| compound | symmetry | theory | E_form [eV atom⁻¹] |
|---|---|---|---|
| Cu4In7Sn | P-43m | DFT-LDA | 0.0 |
| NbMo2CrN4 | P-6m2 | MACE-MPA-0 (machine-learned potential) | -0.5 |